Simulation summary

| Compound | Symmetry | Method | Net moment [μB/atom] |
|---|---|---|---|
| Si₂Se | Cmcm, orthorhombic | r2SCAN+rVV10 | 0.00 |